Computed values

The (110) surface of CrIrGa2 in Fm-3m (10.7 Å film) was studied in MS-B86bl, where its density of states within about 0.2 eV of the Fermi level equals 0.369 states/eV per atom, its spin polarisation near the Fermi level equals 3.86 % and its largest spin moment on one atom equals 3.506 μB.
The (100) surface of Ti5In2Bi in I4/mmm (6.3 Å film) was studied in PBEsol+DMFT, where its largest lasting moment of a d shell in the paramagnet equals 0.517 μB, its largest instantaneous moment of a d shell equals 1.768 μB and its mass enhancement of the quasiparticles equals 1.394.
Within GGA-PBEsol, a (10-10)-oriented InCsBr3 surface in R-3 (9.4 Å film) is found to have an ionization energy of 5.5 eV.
Within GGA-PBEsol, a titanium substitutional on vanadium in ZrVCN in R-3m (1 in 8) is found to have a lattice constant a of 3.104 Å, a lattice constant c of 30.17 Å, a mean distance from the doped site to its 6 nearest neighbours of 2.148 Å and a change in volume per atom of 0.890 %.
Within r²SCAN, CrLaP2O8 in P-3 is found to have a largest spin moment on one atom of 2.555 μB.
Within r²SCAN, a (010) film of Ba5ZnIn2 (about 7 Å thick (on the ordered crystal's own axes)) is found to have a density of states within about 0.2 eV of the Fermi level of 0.772 states/eV per atom.
Within HSE, Au5La4Ca in P4/mmm (remark: doubtful: it includes the strain energy of another functional's geometry) is found to have a formation energy of -0.8 eV per atom.
Within r2SCAN+D3(BJ)-ATM, a (10-10)-oriented NiAs-type NbS surface (11.3 Å film) is found to have a density of states within about 0.2 eV of the Fermi level of 0.576 states/eV per atom.
Within DFT-LDA, CuAgCo2 in I4/mmm is found to have a density of states within about 0.2 eV of the Fermi level of 1.282 states/eV per atom, a mean Fermi velocity of 2.423 10⁵ m/s, a spin polarisation near the Fermi level of -74.97 % and a largest spin moment on one atom of 1.674 μB.
Within BLYP, a neutral calcium vacancy (site 2 of 3) in Ag6Ca5Sr in P2/m (24-atom cell) is found to have a density of states within about 0.4 eV of the Fermi level of 0.618 states/eV per atom.
a (010)-oriented HgPbBaO2Br2 surface in Cm (10.3 Å film) was studied in HISS+SOC, where its electron affinity equals 2.1 eV.
Within GGA-PBEsol, a (100)-oriented Ga4Ba surface in I4/mmm (9.1 Å film) (remark: doubtful) is found to have a density of states within about 0.2 eV of the Fermi level of 0.553 states/eV per atom.
A (100) film of TiNb2Ga2 (about 14 Å thick (on the ordered crystal's own axes), with Ge for the outermost Ga) was studied in r²SCAN, where its magnetic moment equals 0.2 μB per atom.
A neutral yttrium vacancy (site 2 of 2) in ordered YIn1.5Al1.5N4 in P-4 (32-atom cell, from the pure elements) was studied in DFT-LDA (remark: doubtful: it includes the strain energy of another functional's geometry), where its formation energy equals 9.5 eV.
A neutral nickel vacancy in NiPd9Ta2 in P4/mmm (48-atom cell) was studied in r²SCAN, where its mean outward shift of the defect site's first shell of neighbours equals 0.007 Å and its largest shift of a host atom equals 0.070 Å.
BiSn4AsP in P21/m was studied in GGA-PBEsol, where its mean distance from P to its 6 nearest neighbours equals 2.795 Å and its mean distance from As to its 6 nearest neighbours equals 2.867 Å.